Calculated properties

1. Be$_3$ZnS$_3$Se (R3m): PBEsol frequency of the lowest Γ-point optical mode (negative values denote imaginary frequencies) 67.11 1/cm, mean clamped-ion dielectric constant 5.841, polarization-averaged long-wavelength refractive index 2.417, birefringence (n$_e$ − n$_o$) 0.022
2. SrH$_4$O$_3$ (Pmc2$_1$): GLLB-SC electron effective mass m* 0.54 m₀